Calculated properties

HSE06 hybrid DFT predicts that Br_Te (site 2 of 5) in monoclinic Cd2Pb5Se2Te5 (Cm, no. 8) (on 1 of 15 sublattice sites) (remark: doubtful: it includes the strain energy of another functional's geometry) has a substitutional energy of -0.3 eV.
MACE-MPA-0 (machine-learned potential) gives tetragonal In2BP3 (I-4m2, no. 119) (remark: without LO-TO splitting) a highest phonon wavenumber at q = 0 (without LO–TO splitting) of 455 cm^-1.